## amorphous-phase InGaZnO4, O atom (bonded to 1 In and 3 Zn; 3.80 Å from the defect) at interstitial H (charge -1; as a hydroxyl; nearest metals Zn at 2.4 Å, Ga at 2.4 Å, Zn at 2.7 Å, In at 3.1 Å and In at 3.3 Å)
LAK on r²SCAN geometries results
remark: such values missed their lab check; a learned potential made the glass; metals trap two of the electrons, and in HSE06 such forms are almost never as stable as charge +1; includes a lasting rearrangement of the glass
C_Q (e²qQ/h) of ¹⁷O: 2.63 MHz